compound & symmetry & system & functional & remark & result \\
\hline
Bi$_{2}$Sn$_{4}$P & R$\bar{3}$m & - & TM & - & DOS near E$_{F}$ (about ±0.2 eV) 0.456 states/eV per atom \\
Ir$_{3}$Ru (11$\bar{2}$0) surface & R$\bar{3}$m & 6.7-Å-thick slab & DFT-PBEsol & - & DOS near E$_{F}$ (about ±0.2 eV) 1.418 states/eV per atom \\
Cu$_{4}$Ag$_{2}$Pt & R3m & - & rev-vdW-DF2 & - & DOS near E$_{F}$ (about ±0.2 eV) 0.324 states/eV per atom \\
TiHfN$_{2}$ & P6$_{3}$/mmc & - & DFT-HSE06 & - & DOS near E$_{F}$ (about ±0.2 eV) 0.025 states/eV per atom \\
Al$_{3}$Ga$_{7}$ (110) surface & C2/m & 11.5-Å-thick slab & DFT-r2SCAN & - & DOS near E$_{F}$ (about ±0.2 eV) 0.339 states/eV per atom \\
Cu$_{4}$Au$_{5}$Ge (101) surface & P4/mmm & 12.2-Å-thick slab & SOGGA & - & DOS near E$_{F}$ (about ±0.2 eV) 0.286 states/eV per atom \\
Fe$_{5}$V$_{4}$Nb & P4/mmm & - & OFR2 & - & DOS near E$_{F}$ (about ±0.2 eV) 0.900 states/eV per atom; spin polarisation near the Fermi level 57.01 %; maximum atom-resolved spin moment 1.171 μ_B \\
Ta$_{2}$Ti$_{4}$C$_{5}$ (110) surface & C2/m & 4.4-Å-thick slab & v2-sregTM & - & DOS near E$_{F}$ (about ±0.2 eV) 0.631 states/eV per atom \\
RuRh4Al5 & P4/mmm & (101) surface, 5.8 Å film & r2SCAN+SOC & - & DOS near E$_{F}$ (about ±0.2 eV) 0.570 states/eV per atom \\
VZr$_{2}$Se$_{6}$ & R$\bar{3}$ & free-standing 2D crystal, 1-layer & BEEF-vdW & - & DOS near E$_{F}$ (about ±0.2 eV) 0.559 states/eV per atom; spin polarisation near the Fermi level 86.43 %; maximum atom-resolved spin moment 1.269 μ_B \\
Sn$_{2}$Sc$_{6}$O & P$\bar{3}$m1 & - & r2SCAN+D3(BJ)-ATM & - & DOS near E$_{F}$ (about ±0.2 eV) 1.151 states/eV per atom \\
IrRu$_{5}$ (10$\bar{1}$0) surface & P$\bar{6}$2m & 16.2-Å-thick slab & DFT-PBEsol & - & DOS near E$_{F}$ (about ±0.2 eV) 1.163 states/eV per atom \\
TaCo2B4 & Immm & (001) surface, 18.5 Å film & r2SCAN+rVV10 & - & DOS near E$_{F}$ (about ±0.2 eV) 0.376 states/eV per atom \\
Ni$_{2}$CoTiSi$_{2}$ (100) surface & P2$_{1}$/m & 11.4-Å-thick slab & HISS & - & DOS near E$_{F}$ (about ±0.2 eV) 0.455 states/eV per atom \\
InCuY & P$\bar{6}$2m & - & DFT-r2SCAN & doubtful & DOS near E$_{F}$ (about ±0.2 eV) 0.413 states/eV per atom \\
Ti$_{2}$Zr$_{2}$N$_{3}$ (001) surface & C2/m & 10.2-Å-thick slab & HSE12 & - & DOS near E$_{F}$ (about ±0.2 eV) 0.230 states/eV per atom \\
palladium (Pd) & - & (111) surface plane, 4.5-Å-thick slab & optB88-vdW & - & DOS near E$_{F}$ (about ±0.2 eV) 2.576 states/eV per atom \\
HfZr2TiN4 & P3m1 & (11-20) surface, 4.6 Å film & DFT-PBEsol & - & DOS near E$_{F}$ (about ±0.2 eV) 0.656 states/eV per atom \\
SnAg$_{4}$ (110) surface & I4/m & 13.8-Å-thick slab & HISS & - & DOS near E$_{F}$ (about ±0.2 eV) 0.247 states/eV per atom \\
AuBa$_{2}$O$_{4}$ (001) surface & I4/mmm & 19.3-Å-thick slab & DFT (LDA) & - & DOS near E$_{F}$ (about ±0.2 eV) 0.169 states/eV per atom \\
Fe$_{3}$B$_{4}$ & Immm & - & DFT-PBEsol & - & DOS near E$_{F}$ (about ±0.2 eV) 0.586 states/eV per atom; spin polarisation near the Fermi level -34.35 %; Voigt–Reuss–Hill shear modulus 145.2 GPa; Young's modulus (Voigt–Reuss–Hill average) 374.1 GPa; maximum atom-resolved spin moment 1.175 μ_B; ν$_{H}$ 0.288 \\
Ni$_{2}$Y$_{3}$Si$_{2}$ (100) surface & Immm & 4.0-Å-thick slab & DFT-r2SCAN & - & DOS near E$_{F}$ (about ±0.2 eV) 1.025 states/eV per atom \\
CaLaPdAu & F-43m & (110) surface, 5.1 Å film & r2SCAN+SOC & - & DOS near E$_{F}$ (about ±0.2 eV) 0.763 states/eV per atom \\
RuNb$_{5}$ (110) surface & P4/mmm & 6.8-Å-thick slab & DFT-HSE06 & - & DOS near E$_{F}$ (about ±0.2 eV) 0.922 states/eV per atom \\